the gas-phase ion-pair formation e⁻ + YMeCl2 → YCl2⁺ + CH3⁻ + e⁻ by PBE0-D3(BJ)//ωB97X-D3(BJ) (remark: not checked against measurements) -> thermochemical threshold energy at 0 K 9.46 eV
electron-induced loss of a singly charged bromine cation from gas-phase CHClBr leaving neutral CHCl and 2 free electrons by B2GP-PLYP-D3(BJ)//ωB97X-D3(BJ) (remark: not checked against measurements; a ground state's spin is unsure) -> thermochemical threshold energy at 0 K 14.68 eV
electron-attachment-induced cleavage of vapor-phase RhI(CO)2 into neutral Rh(CO)2 and the atomic iodine anion by B2GP-PLYP-D3(BJ)//ωB97X-D3(BJ) (remark: not checked against measurements) -> thermochemical threshold energy at 0 K -0.24 eV
WOI⁺ + I + 2e⁻ channel in electron ionization of gaseous WOI2 by ωB97M-V//ωB97X-D3(BJ) (remark: not checked against measurements) -> thermochemical threshold energy at 0 K 11.52 eV